{"compound": "IrNb15C8", "space_group": "Cm, no. 8", "method": "PBEsol", "total magnetic moment per atom [Bohr magnetons per atom]": 0.00}
{"compound": "A15 V3Pd", "space_group": "Pm-3n", "system": "(111) surface", "method": "r2SCAN", "E_vac − E_F [eV]": 3.97}